DFT results

compound, case, functional, remark, result
chlorine-doped ZnTe (F-43m) with a dopant concentration of 2.8×10²⁰ atoms/cm³ (1.56% of the tellurium replaced), "periodic dopant array, charge state q = 0, cell fixed to the undoped r2SCAN+rVV10 lattice, no SOC", TASK on r2SCAN geometries, the same calculation in HSE06 missed its lab check, "rigid-band blue shift of the absorption edge of the undoped host at the same electron density 0.432 eV; m*_opt (undoped host, rigid bands, same electron concentration) 0.251 m_0; bare plasma energy for the same number of electrons in the rigid bands of the undoped host 1.24 eV"
MgZnO2 (Pmc21) with Cl on 1.56% of the O sites (6.6×10²⁰ cm⁻³), "ordered alloy, periodic array of neutral dopants, site beside 2 Mg and 2 Zn, at the undoped r2SCAN lattice, site symmetry m, no spin-orbit coupling", LAK on r2SCAN geometries, "the same calculation in HSE06 missed its lab check; another form is close in energy, and other methods may prefer it", "rigid-band blue shift of the absorption edge of the undoped host at the same electron density 0.746 eV; m*_opt (undoped host, rigid bands, same electron concentration) 0.441 m_0; bare plasma energy for the same number of electrons in the rigid bands of the undoped host 1.44 eV"
silicon-doped InSb (F-43m) with a dopant concentration of 9.0×10²⁰ atoms/cm³ (6.25% of the indium replaced), "periodic dopant array, charge state q = 0, cell fixed to the undoped r2SCAN+rVV10 lattice, no SOC", HSE06 on r2SCAN geometries, this method missed its lab check; the sampled k-points may miss some valleys, "absorption-edge upshift ΔE (undoped host + jellium, same electron concentration n) 1.192 eV; m*_opt (undoped host + jellium, same electron concentration) 0.199 m_0; unscreened plasma energy ħω_p of the undoped host at the same electron density in jellium 2.50 eV"
CdTe (F-43m) with As on 6.25% of the Te sites (9.0×10²⁰ cm⁻³), "periodic array of neutral dopants, at the undoped r2SCAN+rVV10 lattice, no spin-orbit coupling", DFT (r2SCAN), the same calculation in HSE06 missed its lab check, "Burstein–Moss shift of the undoped host at the same hole concentration in the rigid-band approximation 0.386 eV; hole optical mass from rigid-band filling of the pure host to the same carrier concentration 0.637 m_0; ħω_p (unscreened, undoped host in the RBA, equal hole density) 1.40 eV"
"MgZnO2 (Pmc2₁) with Hf replacing 3.12% of the Mg atoms, a dopant density of 6.6×10²⁰ cm⁻³", "ordered alloy, periodically repeated neutral dopants, lattice constants fixed at the undoped r2SCAN values, no SOC", DFT (r2SCAN), the same calculation in HSE06 missed its lab check, "rigid-band blue shift of the absorption edge of the undoped host at the same electron density 1.109 eV; m*_opt (undoped host, rigid bands, same electron concentration) 0.506 m_0; bare plasma energy for the same number of electrons in the rigid bands of the undoped host 1.90 eV"
"Sc-doped InGaZnO4 (R3m, 6.25% of Zn sites, 7.7×10²⁰ cm⁻³)", "non-SOC calculation, crystal with distinct Ga and Zn layers, ordered array of charge-neutral dopants, undoped lattice constants from r2SCAN", TASK on r2SCAN geometries, the same calculation in HSE06 missed its lab check, "rigid-band blue shift of the absorption edge of the undoped host at the same electron density 0.922 eV; m*_opt (undoped host, rigid bands, same electron concentration) 0.402 m_0; bare plasma energy for the same number of electrons in the rigid bands of the undoped host 1.62 eV"
GaSb (space group F-43m) doped with C to 1.1×10²¹ cm⁻³ (6.25% substitution of Sb), "periodic dopant array, charge state q = 0, cell fixed to the undoped r2SCAN+rVV10 lattice, no SOC", LAK on r2SCAN geometries, the same calculation in HSE06 missed its lab check, "Burstein–Moss shift of the undoped host at the same hole concentration in the rigid-band approximation 0.706 eV; hole optical mass from rigid-band filling of the pure host to the same carrier concentration 0.354 m_0; ħω_p (unscreened, undoped host in the RBA, equal hole density) 2.07 eV"
"bromine-doped cubic ZnS (space group F-43m), 6.25% S-site substitution, 1.6×10²¹ cm⁻³", "non-SOC calculation, ordered array of neutral impurities, host at its undoped r2SCAN lattice constants", DFT (r2SCAN), the same calculation in HSE06 missed its lab check, "rigid-band blue shift of the absorption edge of the undoped host at the same electron density 1.323 eV; m*_opt (undoped host, rigid bands, same electron concentration) 0.505 m_0; bare plasma energy for the same number of electrons in the rigid bands of the undoped host 2.09 eV"